First-principles data

According to DFT-r2SCAN, In2Ta2O5 in Immm, No. 71 has a formation energy from the elements of -2.2 eV/atom.
According to DFT-r2SCAN, AlSiP in P3m1, No. 156 has a ρ of 2.32 g cm⁻³, a formation energy with respect to competing phases of 58 meV/atom and a cohesive energy of 4.32 eV/atom.
According to DFT-r2SCAN, ordered In0.5Al0.5BO3 in R-3, No. 148 has an electronic part of the relative permittivity at the r²SCAN level of 3.27.
According to r2SCAN with spin-orbit coupling, self-consistent, LuFe3 in R-3m, No. 166 has a self-consistent r2SCAN magnetocrystalline anisotropy constant K of -1.61 MJ/m³ and a magnetocrystalline anisotropy energy (MAE) per magnetic atom from self-consistent r²SCAN calculations of -0.202 meV.
At the r2SCAN+rVV10 level, Ru2InSb5 in Pc shows a total magnetic moment per atom of 0.0 μB per atom.
At the DFT-HSE06 level, C6H4N6Se2 in P-1, No. 2 shows a calculated band gap of 0.0 eV.
At the DFT-r2SCAN level, MnFeCo2Al3 in I4mm, No. 107 shows an energy of the lowest non-ferromagnetic order relative to the ferromagnetic state of -21 meV per magnetic atom.
At the DFT-r2SCAN level, Ba3Mn4Hg2As4 in C2/m shows a total magnetic moment per atom of 0.0 μB per atom.